Computed values

We ran ωB97M-V/C-PCM//B3LYP-D4 on silicon–oxygen bond rupture in a cluster model of P2O5–SiO2 glass, SiF<sub>3</sub>-OPO(OH)<sub>2</sub>, through acid hydrolysis with the H<sub>3</sub>O⁺ ion in aqueous media (3 extra explicit H2O, [etchant] = 1 M, associative pathway) (remark: this method missed its lab check; in ωB97M-V/SMD it lies below a neighboring minimum, so is no barrier from that side; probably too high, as the hydronium must stay beside the bond) and found that its G<sub>rel</sub> of the 2nd TS (2 H transfers, T = 25 °C, zero at isolated reactants) is 28.9 kJ mol⁻¹.
We ran LC-ωPBE-D3(BJ)/SMD//B3LYP-D4 on the aqueous oxidation of the Si-Si bond of SiHF-Si on an edge of a ten-atom cage cut from silicon and capped with H, as on a (100) face (a cluster model of silicon) by peracetic acid (3 further explicit waters, etchant at 1 mol/L, multistep oxidation) (remark: this method missed its lab check; a structure keeps a stray imaginary mode) and found that its Gibbs free energy of TS2 (Si–O bond formation, Si–Si and O–O bond cleavage, 2 H transfers) relative to the separated reactants at 25 °C is 86.8 kJ mol⁻¹.
When the aqueous cleavage of the Ge-F bond of Ge(OH)3-F by H2O2 (keeping its O-O bond) (3 further explicit waters, etchant at 1 mol/L, associative path) is calculated with LC-ωPBE-D3(BJ)/SMD//B3LYP-D4 (remark: this method missed its lab check; in ωB97M-V/SMD it lies below a neighboring minimum, so is no barrier from that side), the Gibbs free energy of the second transition state (H transfer) relative to the separated reactants at 25 °C is 29.7 kJ mol⁻¹.
When aqueous-phase rupture of the Si–O linkage in Si(OSiH<sub>3</sub>)(OH)<sub>2</sub>-OSiH<sub>3</sub>, a cluster mimicking SiO<sub>2</sub>, by a pair of HF molecules (associative mechanism, 3 additional explicit waters, preformed etchant complex at 1 mol/L) is calculated with PBE0-D3(BJ)/SMD//B3LYP-D4 (remark: this method missed its lab check; in ωB97M-V/SMD it lies below a neighboring minimum, so is no barrier from that side), the Gibbs free energy of the second transition state (H transfer) relative to the separated reactants at 25 °C is 43.5 kJ mol⁻¹.
We ran PBE0-D3(BJ)/SMD//B3LYP-D4 on aqueous Zr–N bond cleavage by H<sub>2</sub>O<sub>2</sub> (O–O bond intact) in the ZrF<sub>3</sub>-NHZr(OH)<sub>3</sub> cluster model of an oxidized zirconium nitride surface (3 additional explicit water molecules, 1 M etchant, pathway in which the metal first binds the incoming group) (remark: this method missed its lab check; in ωB97M-V/SMD it lies below a neighboring minimum, so is no barrier from that side; includes the metal's uptake of water; the metal may hold too few waters; forms with a further bridge, which can be much lower, were left out) and found that its Gibbs free energy of the second transition state (H transfer) relative to the separated reactants at 25 °C is -131.3 kJ mol⁻¹.
We ran ωB97M-V/C-PCM//B3LYP-D4 on Ge–Ge bond cleavage in the SiGe cluster model GeH(SiH<sub>3</sub>)<sub>2</sub>-GeH<sub>3</sub> by HF<sub>2</sub>⁻ in aqueous solution (3 extra explicit H2O, [etchant] = 1 M, direct route, no adduct) (remark: this method missed its lab check; no saddle was found, so a constrained structure stands in for it; a structure keeps a stray imaginary mode) and found that its G(TS2) − G(separated reactants) for the Ge–O bond-forming and H-transfer step at 25 °C is 163.0 kJ mol⁻¹.
We ran ωB97M-V/C-PCM//B3LYP-D4 on the aqueous cleavage of the Si-C bond of SiF3-CH3 (a cluster model of a low-k organosilicate) by F⁻ (1 further explicit water, etchant at 1 mol/L, associative path) (remark: this method missed its lab check; the vibrations don't confirm a saddle; with so few waters the separated reactants lie too high, so the etchant seems too reactive) and found that its Gibbs energy of the Si–O bond-forming transition state (TS2) at 25 °C measured from the reactants at infinite separation is -14.6 kJ mol⁻¹.
When the wet-etch step in which HCl in water breaks the Y-O bond of the Y<sub>2</sub>O<sub>3</sub> cluster model YF<sub>2</sub>(H<sub>2</sub>O)-OY(OH)<sub>2</sub>(H<sub>2</sub>O) (1 M pre-complexed etchant, +3 explicit H2O, new metal-ligand bond forms first) is calculated with ωB97M-V/C-PCM//B3LYP-D4 (remark: this method missed its lab check; in ωB97M-V/SMD it lies below a neighboring minimum, so is no barrier from that side; includes the metal's uptake of water; the metal may hold too few waters; forms with a further bridge, which can be much lower, were left out), the G<sub>rel</sub>(TS2) at 25 °C (Y–O bond rupture, isolated reactants = 0) is -173.2 kJ mol⁻¹.
When the aqueous cleavage of the Si-N bond of Si(OSi(OH)3)(OH)2-NHSiH3 (a cluster model of nitride with silica on it) by acid hydrolysis with H3O⁺ (3 extra explicit H2O, [etchant] = 1 M, associative pathway) is calculated with ωB97M-V/SMD//B3LYP-D4 (remark: this method missed its lab check; in ωB97M-V/SMD it lies below a neighboring minimum, so is no barrier from that side), the Gibbs free energy of the second transition state (H transfer) relative to the separated reactants at 25 °C is 28.4 kJ mol⁻¹.
When the aqueous cleavage of the Si-O bond of Si(OH)2F-OSiH3 (a cluster model of SiO2) by HF with H3O⁺ (3 further explicit waters, etchant at 1 mol/L, its parts already together, associative path) is calculated with ωB97M-V/C-PCM//B3LYP-D4 (remark: this method missed its lab check; in ωB97M-V/SMD it lies below a neighboring minimum, so is no barrier from that side), the Gibbs free energy of the second transition state (H transfer) relative to the separated reactants at 25 °C is 36.8 kJ mol⁻¹.
When the aqueous cleavage of the Sn-O bond of Sn(OH)3-OZn(OH)(H2O)2 (a cluster model of an oxide of In, Ga, Zn or Sn, such as IGZO or ITO) by HF2⁻ (3 additional explicit water molecules, 1 M etchant, pathway in which the metal first binds the incoming group) is calculated with ωB97M-V/SMD//B3LYP-D4 (remark: this method missed its lab check; in ωB97M-V/SMD it lies below a neighboring minimum, so is no barrier from that side; includes the metal's uptake of water; the metal may hold too few waters; forms with a further bridge, which can be much lower, were left out), the Gibbs free energy of the second transition state (H transfer) relative to the separated reactants at 25 °C is -79.7 kJ mol⁻¹.
When the aqueous cleavage of the Si-N bond of Si(OH)3-NH2 (a cluster model of silicon nitride) by water (6 further explicit waters, in pure water, associative path) is calculated with PBE0-D3(BJ)/SMD//B3LYP-D4 (remark: this method missed its lab check; in ωB97M-V/SMD it lies below a neighboring minimum, so is no barrier from that side), the Gibbs free energy of the second transition state (H transfer) relative to the separated reactants at 25 °C is 35.7 kJ mol⁻¹ and the ΔG‡ of TS3 (step with 2 H transfers) with respect to the separated reactants at 25 °C is 32.8 kJ mol⁻¹.
When H<sub>3</sub>PO<sub>4</sub>-assisted hydrolysis of the B–N bond in the SiBN cluster model B(OH)<sub>2</sub>-NHSiH<sub>3</sub> in aqueous solution (3 extra explicit H2O, [etchant] = 1 M, associative pathway) is calculated with LC-ωPBE-D3(BJ)/SMD//B3LYP-D4 (remark: this method missed its lab check; in ωB97M-V/SMD it lies below a neighboring minimum, so is no barrier from that side), the Gibbs free energy of the second transition state (H transfer) relative to the separated reactants at 25 °C is 10.4 kJ mol⁻¹.
We ran DLPNO-CCSD(T)/CBS//B3LYP-D4 plus ωB97M-V/SMD solvation on hydrolytic cleavage of the gallium–phosphorus bond of the GaP model compound Ga(OH)<sub>2</sub>(H<sub>2</sub>O)-PH<sub>2</sub> by H<sub>3</sub>O⁺ in aqueous acid (3 more waters included explicitly, 1 mol dm⁻³ etchant, proceeds by hydrolysis) (remark: this method missed its lab check; in ωB97M-V/SMD it lies below a neighboring minimum, so is no barrier from that side; includes the metal's uptake of water; the metal may hold too few waters) and found that its G<sub>rel</sub>(TS2) at 25 °C (Ga–P bond rupture, isolated reactants = 0) is 4.3 kJ mol⁻¹.
When the aqueous cleavage of the Si-O bond of Si(OSiH3)2F-OSiH3 (a cluster model of SiO2) by HF with H3PO4 (3 further explicit waters, etchant at 1 mol/L, its parts already together, associative path) is calculated with PBE0-D3(BJ)/SMD//B3LYP-D4 (remark: this method missed its lab check; in ωB97M-V/SMD it lies below a neighboring minimum, so is no barrier from that side), the Gibbs free energy of the second transition state (H transfer) relative to the separated reactants at 25 °C is 47.4 kJ mol⁻¹.
When the aqueous cleavage of the Si-O bond of Si(OH)2-O in the ring Si(OH)2O(Si(OH)2O) (a cluster model of strained SiO2) by HF (3 extra explicit H2O, [etchant] = 1 M, associative pathway) is calculated with r²SCAN-D4/SMD//B3LYP-D4 (remark: this method missed its lab check; in ωB97M-V/SMD it lies below a neighboring minimum, so is no barrier from that side), the Gibbs free energy of TS2 (Si–O bond cleavage with H transfer) relative to the separated reactants at 25 °C is -35.1 kJ mol⁻¹.